Ca4RhAu (P4/mmm) by r2SCAN → wavelength of the reflectance dip 480 nm, reflectivity at the dip 49 %
Ba3YZn4 (P4/mmm) by r2SCAN → wavelength of the reflectance dip 540 nm, reflectivity at the dip 51 %
SrIr2Zn2B (P4/mmm) by r2SCAN → wavelength of the reflectance dip 560 nm, reflectivity at the dip 35 %
TiFe4Al8 (I4/mmm) by r2SCAN → wavelength of the reflectance dip 440 nm, reflectivity at the dip 43 %
NdZn5 (P6/mmm) by r2SCAN → wavelength of the reflectance dip 490 nm, reflectivity at the dip 53 %
BaZnPb (P6_3/mmc) by r2SCAN → wavelength of the reflectance dip 520 nm, reflectivity at the dip 37 %
BaPdPtAu3 (P-6m2) by r2SCAN → wavelength of the reflectance dip 560 nm, reflectivity at the dip 48 %
BiTiS2 (R-3m) by r2SCAN → wavelength of the reflectance dip 560 nm, reflectivity at the dip 42 %
La4IrAu (P2_1/m) by r2SCAN → wavelength of the reflectance dip 450 nm, reflectivity at the dip 42 %
Ca3IrIn3Sn2 (P-62m) by r2SCAN → wavelength of the reflectance dip 440 nm, reflectivity at the dip 43 %
La4Ag2N (I4/mmm) by r2SCAN → wavelength of the reflectance dip 740 nm, reflectivity at the dip 52 %
Ca2Ag3AlSn4 (P-4m2) by r2SCAN → wavelength of the reflectance dip 620 nm, reflectivity at the dip 47 %
Sr2Pt4CuSn3 (P-4m2) by r2SCAN → wavelength of the reflectance dip 560 nm, reflectivity at the dip 49 %
CuSnP (P-6m2) by r2SCAN → wavelength of the reflectance dip 480 nm, reflectivity at the dip 62 %
Hf2Ru5GaB2 (P4/mbm) by r2SCAN → wavelength of the reflectance dip 660 nm, reflectivity at the dip 43 %
Y2Se (P-3m1) by r2SCAN+rVV10 → wavelength of the reflectance dip 650 nm, reflectivity at the dip 33 %
ErPtIn (P-62m) by r2SCAN → wavelength of the reflectance dip 700 nm, reflectivity at the dip 44 %
ZrMnRh2 (Fm-3m) by r2SCAN → wavelength of the reflectance dip 740 nm, reflectivity at the dip 52 %
Ba2ScCmO6 (Fm-3m) by r2SCAN → wavelength of the reflectance dip 600 nm, reflectivity at the dip 9 %
Yb2YSbO6 (P2_1/c) by r2SCAN → wavelength of the reflectance dip 430 nm, reflectivity at the dip 8 %
HoPt4In (F-43m) by r2SCAN → wavelength of the reflectance dip 700 nm, reflectivity at the dip 52 %
Ga2BiSb (I-42d) by r2SCAN+rVV10 → wavelength of the reflectance dip 510 nm, reflectivity at the dip 39 %
Sc4NiRu2Zn (R-3m) by r2SCAN → wavelength of the reflectance dip 520 nm, reflectivity at the dip 40 %
C14 Laves phase LuOs2 by r2SCAN → wavelength of the reflectance dip 470 nm, reflectivity at the dip 55 %